compound, system, functional, remark, thickness below which it is more stable than the wurtzite (P63mc) phase (at that phase's density) [nm]
a free film of body-centred tetragonal (P42/mnm) ZnO, "bare, from bulk and surface energies alone", one-shot HSE06 on r2SCAN+rVV10 orbitals and geometries, the same calculation in r2SCAN+rVV10 missed its lab check, 2.0